DFT results

r²SCAN predicts that tetragonal Zr$_{2}$Rh [No. 139] has an energy of formation of -0.61 eV/atom.